Computed values

* Gd₂Mo₄O₁₅ [#2]: DFT (r2SCAN) hydrostatic pressure coefficient of the energy gap -6.1 meV/GPa, calculated change in band gap per unit volumetric strain 0.38 eV, calculated hydrostatic deformation potential of the lowest direct gap (dE/d ln V) 0.25 eV, volume dependence of the magnetic moment, ∂ln m/∂ln V 0.01, bulk modulus of elasticity 61.9 GPa
* RhSbS₄ [#12]: r2SCAN+rVV10 hydrostatic pressure coefficient of the energy gap -115 meV/GPa, calculated change in band gap per unit volumetric strain 3.53 eV, bulk modulus of elasticity 30.7 GPa
* BiMn₂SnO₆ [#1]: r2SCAN+U hydrostatic pressure coefficient of the energy gap -29.3 meV/GPa, calculated change in band gap per unit volumetric strain 3.68 eV, calculated hydrostatic deformation potential of the lowest direct gap (dE/d ln V) 3.30 eV, volume dependence of the magnetic moment, ∂ln m/∂ln V 0.15, bulk modulus of elasticity 126 GPa
* CaZrO3 [P4mm]: DFT (r2SCAN) hydrostatic pressure coefficient of the energy gap -2.1 meV/GPa, calculated change in band gap per unit volumetric strain 0.24 eV, calculated hydrostatic deformation potential of the lowest direct gap (dE/d ln V) 1.95 eV, bulk modulus of elasticity 117 GPa; vs expt.: CaZrO3 (Pnma): bulk modulus 154 GPa
* K₂HfBr₂Cl₄ [#12]: r2SCAN+rVV10 hydrostatic pressure coefficient of the energy gap -88.5 meV/GPa, calculated change in band gap per unit volumetric strain 1.42 eV, calculated hydrostatic deformation potential of the lowest direct gap (dE/d ln V) 1.44 eV, bulk modulus of elasticity 16.0 GPa
* InAsSe [#62]: r2SCAN+rVV10 hydrostatic pressure coefficient of the energy gap -37.8 meV/GPa, calculated change in band gap per unit volumetric strain 0.76 eV, calculated hydrostatic deformation potential of the lowest direct gap (dE/d ln V) 0.99 eV, bulk modulus of elasticity 20.1 GPa
* TiGe₂O₆ [#15]: DFT (r2SCAN) hydrostatic pressure coefficient of the energy gap 16.3 meV/GPa, calculated change in band gap per unit volumetric strain -1.56 eV, calculated hydrostatic deformation potential of the lowest direct gap (dE/d ln V) -2.02 eV, bulk modulus of elasticity 95.4 GPa
* C16H17NO2S [P21]: r2SCAN+rVV10 hydrostatic pressure coefficient of the energy gap -118 meV/GPa, calculated change in band gap per unit volumetric strain 1.28 eV, calculated hydrostatic deformation potential of the lowest direct gap (dE/d ln V) 0.95 eV, bulk modulus of elasticity 10.9 GPa